{"formula": "monoclinic GaCr6MgLiC3", "sg": "P2/m", "xc": "DFT (r2SCAN)", "volume per atom [Å³ per atom]": 12.2}
{"formula": "trigonal SnFe3Sc2", "sg": "P-3m1", "case": "spin polarisation off", "xc": "DFT (r2SCAN)", "volume per atom [Å³ per atom]": 15.1}